Calculated properties

When CH3CH(CH3)NCHCH3 adsorbed on Al-terminated Ni2Al3(10-11) is calculated with rev-vdW-DF2, the d(C_ads–Al_surf), shortest is 2.10 Å, the d(N_ads–Al_surf), shortest is 1.99 Å, the C–C bond length in the adsorbate is 1.53 Å and the max. C-N bond length (adsorbate) is 1.51 Å.